Q: What does r2SCAN+rVV10 give for In_4 supported on the 0.5 ML (2×1) phase of O chemisorbed in the threefold hollows of Mo(110) (lowest in energy among the flat-lying isomers)?
A: The minimum In-In interatomic distance in the cluster is 3.05 angstrom, the minimum distance to surface O atoms is 2.38 angstrom, the q_B(cluster) is 1.50 e, the net Hirshfeld spin moment of the cluster is 0.0 Bohr magnetons and the adhesion energy relative to the free cluster frozen in its supported geometry (positive = bound) is 7.57 eV.